TaMoCo₄ intermetallic in No. 164; hybrid DFT (HSE06); magnetic moment per atom 1.56 μB/atom
HfTi₂VO₈ (hafnium titanium vanadium oxide) in No. 21; DFT (r2SCAN); magnetic moment per atom 0.08 μB/atom
MnRh₅Cu₂ intermetallic in No. 139, +0.8% (100) biaxial strain; DFT-PBEsol; magnetic moment per atom 0.23 μB/atom
Mg₂In₃MnS₈ (magnesium indium manganese sulfide) in No. 166; DFT (LDA); magnetic moment per atom 0.16 μB/atom
1T-Gd₂CCl₂; r2SCAN+D3(BJ); magnetic moment per atom 2.80 μB/atom
Cu2CrGaO4 in P-3m1, spins 120° spiral; DFT-PBEsol; magnetic moment per atom 0.00 μB/atom
MgCrF₅ (magnesium chromium fluoride) in No. 15, ↑↑↓↓; DFT-PBEsol; magnetic moment per atom 0.00 μB/atom
Ti₅Cu₃Ga₂ intermetallic in No. 156; DFT (LDA); magnetic moment per atom 0.00 μB/atom
MnFeIn intermetallic in No. 62; DFT (r2SCAN); magnetic moment per atom 2.05 μB/atom
CaFeOTe in P21/m, +2% biaxial strain in the (001) plane, other dimensions held; DFT-PBEsol; magnetic moment per atom 0.00 μB/atom
TiNb₂Mn₃ intermetallic in No. 123; MS1; magnetic moment per atom 0.00 μB/atom
MnRh₄CuGa₂ intermetallic in No. 123; SCAN; magnetic moment per atom 0.53 μB/atom